DFT results

## SiO₂ on 4H-SiC(0001) and (000-1) (model 3), Si atom (bonded to 4 C at 1.85 to 1.90 Å; 3.6 Å from the defect's centre; 5.8 Å into the 4H-SiC from the interface at the Si face (0001) of 4H-SiC) at interstitial H (charge -1; 7.0 Å into the 4H-SiC from the interface at the C face (000-1) of 4H-SiC) in a stack
HSE06 hybrid DFT results
remark: one small model of the interface
ground-state intrinsic atomic orbital charge q_IAO of Si: 1.06 e

## SiO2 on Si(001) under 1.5% biaxial tension, Si atom (bonded to 4 O at 1.62 to 1.64 Å; 5.4 Å from the defect's centre; 4.0 Å into the amorphous SiO2 from the other interface) at interstitial H (charge +1; 4.7 Å into the amorphous SiO2 from the interface) in a stack
HSE06 hybrid DFT results
remark: one small model of the interface
ground-state intrinsic atomic orbital charge q_IAO of Si: 1.86 e

## La-incorporated HfO₂/SiO₂ on Si(001), Si atom (bonded to 2 O at 1.63 to 1.65 Å and 2 Si at 2.36 to 2.38 Å; bonded to the added O; 0.4 Å into the Si from the Si/SiO2 interface at the channel's lower face) at a Si dangling bond (backed by two Si and one O) with added OH (charge 0; 0.7 Å into the amorphous SiO2 from the Si/SiO2 interface at the channel's lower face) in a stack
HSE06 hybrid DFT results
remark: one small model of the interface
ground-state intrinsic atomic orbital charge q_IAO of Si: 1.09 e